{"compound": "Mn₂Co₂Al₇ intermetallic", "space_group": "C2/m", "method": "MACE-MPA-0 (machine-learned potential)", "bulk modulus [GPa]": 117}